CuEuP (P63/mmc)
functional: r²SCAN
log moment slope with log volume: 0.03
hydrostatic bulk modulus: 78.1 GPa